Calculated properties

NaCrSi2O6 in C2/c by r2SCAN+U -> rms vibrational amplitude of Si in the a direction at 298 K 0.058 angstrom, √⟨u_b²⟩ of Si at 298 K 0.061 angstrom, rms thermal displacement of Si atoms parallel to c at 298 K 0.058 angstrom, rms vibrational amplitude of O in the a direction at 298 K 0.074 angstrom, √⟨u_b²⟩ of O at 298 K 0.079 angstrom, rms thermal displacement of O atoms parallel to c at 298 K 0.075 angstrom
orthorhombic potassium silver antimonide (K2AgSb) in Cmcm, mobile electrons by r2SCAN+SOC -> peak thermoelectric power factor per relaxation time at 300 K 8.2 ×10¹⁰ W/(m K² s), peak thermoelectric power factor per relaxation time at 600 K 24 ×10¹⁰ W/(m K² s), peak thermoelectric power factor per relaxation time at 900 K 43 ×10¹⁰ W/(m K² s)
hexagonal strontium tantalum oxide (SrTa4O11) in P6322 by r2SCAN meta-GGA -> ε_inf 4.78, ionic contribution to the dielectric constant 35.1, RI 2.19, optical anisotropy Δn 0.062, reflectivity below the band gap 0.138, electronic polarizability 27.9 Å³ per formula unit
margarosanite (Ca2PbSi3O9), at 300 K by r2SCAN meta-GGA -> cubic-to-harmonic force ratio in percent at classical thermal displacements 14, percentage share of four-phonon interactions in the scattering of heat-conducting phonons 9, tunnelling contribution as a percentage of thermal conductivity 21